Computed values

According to WC, Pd4Ag2AlGa (space group Pmmm, no. 47) (1 + 1 superlattice) (remark: doubtful: it includes the strain energy of another functional's geometry) has a formation energy of -0.52 eV atom⁻¹.
At the EV93 level, ordered AlSb0.5As0.5 (space group P-421m, no. 113) (2 + 2 superlattice) shows an electron effective mass of 0.28 m0.
At the LAK level, Ti4GeBCP (space group P3m1) (1 + 1 superlattice) shows a density of states N(E) averaged over approximately E_F ± 0.4 eV of 0.427 states/eV per atom.
At the MACE-MPA-0 (machine-learned potential) level, Sr2Sb2O4BrCl (space group P-1) (2 + 2 superlattice) shows a formation energy of -2.19 eV atom⁻¹.